When hexagonal B3 N8 Ta3 (P-6) is calculated with DFT (PBEsol), the mean electron mass is 1.05 m_e.
We ran HSE06@PBE on tetragonal ordered Sn0.5Ge0.5O2 (I-4m2) and found that its calculated smallest direct gap is 3.285 eV.
We ran DFT (PBEsol) on orthorhombic Al1 La1 O3 (Imma) (-3% biaxial strain in the (001) plane) and found that its energy relative to the unstrained cell is 28.16 meV/atom and its mean in-plane stress, positive in tension is -14.50 GPa.
We ran RPBE on trigonal Al1 Ga5 In2 P8 (P3m1) (+3% uniaxial strain along [1-100]) and found that its calculated band gap is 0.61 eV.
We ran rev-vdW-DF2 on tetragonal ordered CrSe0.5Te0.5 (P4mm) and found that its density of states within about 0.2 eV of the Fermi level is 0.772 states/eV per atom, its mean Fermi velocity is 2.224 10⁵ m/s, its spin polarisation near the Fermi level is 47.10 % and its largest spin moment on one atom is 0.346 μB.
When hexagonal ordered NiS0.5Se0.5 (P-6m2) is calculated with MACE-MPA-0 (machine-learned potential) (remark: without LO-TO splitting), the top optical phonon is 214 cm-1.
When a sheet of Cu2Sb2Se5 (-1% biaxial strain in its plane) is calculated with DFT (PBE), the work function is 4.92 eV.
We ran MACE-MPA-0 (machine-learned potential) on rhombohedral Be3 S2 Te2 Zn1 (R3m) and found that its shear modulus (Hill average) is 33.97 GPa, its Young's modulus (Hill average) is 86.77 GPa, its elastic constant C11 is 112.2 GPa, its elastic constant C12 is 44.27 GPa, its elastic constant C13 is 34.36 GPa and its elastic constant C33 is 134.6 GPa.